Computed values

freestanding (111)-oriented ZrO₂ thin film 5 cation layers thick, cut from the ferroelectric orthorhombic Pca2_1 phase, polar axis c, with 1 HF taken up on each face per 46 Å² cell | LDA on r2SCAN+rVV10 geometries (remark: not checked against measurements; includes the effect of the field from its faces' net charge; it may have no barrier to the lower form; only metastable) | excess energy per surface area (mean of both faces, relative to the crystal and free HF at 0 K) 0.728 J/m² | energy relative to the bulk monoclinic (P21/c) phase and free HF at 0 K 248.0 meV per cation | energy change from the bare film (per HF taken up, negative if favorable) -2.302 eV
freestanding (111)-oriented HfO₂ thin film 5 cation layers thick, cut from the ferroelectric orthorhombic Pca2_1 phase, polar axis c, with 5 H2O taken up on each face per 45 Å² cell | one-shot HSE06 on r2SCAN+rVV10 orbitals and geometries (remark: not checked against measurements; includes the effect of the field from its faces' net charge) | excess energy per surface area (mean of both faces, relative to the crystal and free H2O at 0 K) -0.245 J/m² | energy relative to the bulk monoclinic (P21/c) phase and free H2O at 0 K 3.2 meV per cation
freestanding (111)-oriented Hf₀.₅Zr₀.₅O₂ thin film 2 cation layers thick, cut from the ferroelectric orthorhombic Pca2_1 phase, polar axis c, Hf and Zr in alternate planes, in-plane lattice relaxed, with areas as cut, bare, faces named by its polarization as cut | PBEsol on r2SCAN+rVV10 geometries (remark: not checked against measurements; the film left that phase as it relaxed, and what it became depends on the search) | excess energy per surface area (mean of both faces, relative to the crystal) 0.866 J/m² | energy relative to the bulk monoclinic (P21/c) phase 668.7 meV per cation | vacuum level at the polarization's positive face minus that at its negative face -0.38 eV
a free-standing (0001) film of 4 cation layers cut from hexagonal (P-3m1) La2O3, indexed on a 3.9 × 3.9 × 6.1 Å cell, 2×2 cell, with 3 H2O taken up on each face per 53 Å² cell | LDA on r2SCAN+rVV10 geometries (remark: not checked against measurements; the film left that phase as it relaxed, and what it became depends on the search; the phase may yet survive in DFT) | excess energy per surface area (mean of both faces, relative to the crystal and free H2O at 0 K) -0.589 J/m² | energy relative to the bulk hexagonal (P-3m1) phase and free H2O at 0 K -245.6 meV per cation